Task: estimate the r2SCAN+rVV10 result for an O atom (in Cl2HMoO2; bonded to H and Mo; donating an H bond to O) of the adsorbed product of the step O-MoOCl3* + H2O → O-MoOCl2(OH)* + HCl (earlier: MoOCl4 binds at O-H and loses Cl as HCl) on α-cristobalite SiO₂(101) surface with 4.9 single silanol groups per nm² (coverage 0.61 × 10¹⁴ cm⁻²) (remark: the product may have lower forms).
Answer: O-H bond distance 0.99 angstrom, O-Mo bond distance 1.83 angstrom, d(H···O) of the donated H-bond 1.67 angstrom and height above the topmost non-hydrogen atom of the adsorbate-free surface 1.2 angstrom